[r2SCAN] IrCrO4 [Cmmm, orthorhombic], 193Ir Mössbauer effect: quadrupole splitting (Ir) = -2.98 mm/s, field gradient Vzz (Ir) = -19.3 ×10²¹ V/m², field gradient's asymmetry (Ir) = 0.05
[r2SCAN] VRhIr [Cmcm], 193Ir Mössbauer spectrum: quadrupole splitting (Ir) = 1.34 mm/s, field gradient Vzz (Ir) = 7.64 ×10²¹ V/m², field gradient's asymmetry (Ir) = 0.93
[r2SCAN] Sn3AuSr3 [C2/m, monoclinic], 197Au Mössbauer effect: quadrupole splitting (Au) = 2.21 mm/s, field gradient Vzz (Au) = 20.7 ×10²¹ V/m², field gradient's asymmetry (Au) = 0.19
[r2SCAN] IrHfY [Pnma, orthorhombic], 193Ir Mössbauer effect: quadrupole splitting (Ir) = 4.74 mm/s, field gradient Vzz (Ir) = 29.6 ×10²¹ V/m², field gradient's asymmetry (Ir) = 0.49